DFT results

We ran DFT (PBE) on Cu(Sn)[0] in kesterite SnZnCu₂Se₄ (pure-element reservoirs, 32-atom supercell) and found that its formation energy is 1.08 eV.

When v(Mg)[0] in B4 MgO (magnesium-rich, 36 atoms/cell) is calculated with PET-OMat-S (machine-learned potential), the formation energy is 8.42 eV.

We ran DFT (PBEsol) on Si(Ge)[0] (next to 2 Ge, 3 Si and 5 W) in WGeSi in Amm2 (pure-element reservoirs, 24-atom supercell) and found that its formation energy is -0.59 eV.

When v(Sb)[0] (next to 2 Al and 2 Ga) in Al₂Ga₂PSb₃ in P-4m2 (pure-element reservoirs, 32-atom supercell) is calculated with DFT (PBEsol), the formation energy is 3.02 eV.

When v(Te)[0] (site 4 of 6) in BiSb₃Te₆ in Cm (pure-element reservoirs, 30-atom supercell) is calculated with PET-OMat-S (machine-learned potential) (remark: doubtful: it includes the strain energy of another functional's geometry), the formation energy is 0.89 eV.

When Oᵢ[0] in CsCl-type RuTi (ruthenium-rich, 32 atoms/cell) is calculated with MACE-MPA-0 (machine-learned potential), the formation energy is -1.16 eV.

We ran DFT-LDA on v(Se)[0] in SnZrS₃Se in P3m1 (pure-element reservoirs, 24-atom supercell) (remark: doubtful: it includes the strain energy of another functional's geometry) and found that its formation energy is 3.47 eV.

We ran DFT (PBEsol) on a neutral Mg-on-I antisite in a sheet of MgI2 (36-atom cell, I-rich) and found that its formation energy is 8.17 eV.

We ran r2SCAN+D3(BJ)-ATM on v(Ga)[0] in Al₂Ga₂GeO₈ in C2/m (pure-element reservoirs, 26-atom supercell) (remark: doubtful: it includes the strain energy of another functional's geometry) and found that its formation energy is 9.89 eV.

We ran DFT (PBEsol) on a neutral Fe vacancy in rhombohedral BiFeO3 in R3c (30-atom cell, from the pure elements) (remark: doubtful) and found that its formation energy is 2.56 eV.

We ran DFT (PBE) on v(N)[0] (site 1 of 8) in Sn₂GeSi₃N₈ in Pm (pure-element reservoirs, 28-atom supercell) (remark: doubtful: it includes the strain energy of another functional's geometry) and found that its formation energy is 2.87 eV.

When Se(Te)[0] in HfSeTe in P3m1 (pure-element reservoirs, 27-atom supercell) is calculated with PBE+D3(BJ), the formation energy is -0.74 eV.

When a neutral O vacancy (6-fold site) in KBa3Ru2O9 in P63/mmc (30-atom cell, from the pure elements) is calculated with DFT-LDA (remark: doubtful: it includes the strain energy of another functional's geometry), the formation energy is 3.29 eV.

When v(W)[0] (next to 6 S) in MoWSe₂S₂ in P3m1 (pure-element reservoirs, 36-atom supercell) is calculated with r2SCAN meta-GGA (remark: doubtful: it includes the strain energy of another functional's geometry), the formation energy is 5.64 eV.

When a neutral Pb vacancy in galena (PbS) in Fm-3m (32-atom cell, S-rich) is calculated with DFT-LDA (remark: doubtful: it includes the strain energy of another functional's geometry), the formation energy is 1.73 eV.

When v(Ta)[0] (site 2 of 2) in Ta₄HfC₅ in C2/m (pure-element reservoirs, 30-atom supercell) is calculated with optB88-vdW (remark: doubtful: it includes the strain energy of another functional's geometry), the formation energy is 4.34 eV.

We ran PET-OMAD-S (machine-learned potential) on v(Zn)[0] (12-fold site) in Zn₁₃Sr in Fm-3c (zinc-rich, 28 atoms/cell) and found that its formation energy is 0.17 eV.

When a neutral Mg vacancy (6-fold site) in CaMg2 in P63/mmc (36-atom cell, Mg-rich) is calculated with DFT (PBEsol) (remark: doubtful), the formation energy is 1.01 eV.

When a neutral Cu interstitial in Si13C3 in Pm (32-atom cell, Si-rich) is calculated with r2SCAN meta-GGA (remark: doubtful: it includes the strain energy of another functional's geometry), the formation energy is 0.69 eV.

When a neutral Si-on-Pb antisite in PbSiO3 in Pm-3m (40-atom cell, from the pure elements) is calculated with DFT (PBEsol), the formation energy is 1.46 eV.

When v(O)[0] (next to 1 Ge, 1 Hf and 1 Ti) in Ti₂HfGeO₈ in C222 (pure-element reservoirs, 36-atom supercell) is calculated with SevenNet-l3i5 (machine-learned potential), the formation energy is 4.30 eV.

When Tiᵢ[0] in TiZrHf₂O₈ in P-42m (pure-element reservoirs, 24-atom supercell) is calculated with DFT (PBEsol), the formation energy is 1.36 eV.

When Se(Ga)[0] (site 2 of 2) in gamma-GaSe (selenium-rich, 28 atoms/cell) is calculated with PBE+D3(BJ), the formation energy is 1.69 eV.

We ran DFT (PBE) on Ti(Hf)[0] in ordered Hf₀.₅Ti₀.₅Si₂ in P2/c (pure-element reservoirs, 24-atom supercell) and found that its formation energy is -0.09 eV.